{"compound": "Ag substituting for Al at the Σ3 (112)[1-10] symmetric tilt grain boundary in CsCl-type RuAl", "system": "substituting on the most open Al site, one solute atom per 0.87 nm²", "method": "r²SCAN", "remark": "not checked against measurements; the host has moments that may be an artifact; the solute has traded sites with a host atom; the solute relaxes over 1 Å off that site", "E_seg vs. substitutional solute in bulk RuAl (E_seg < 0: segregation favored) [eV]": -1.95}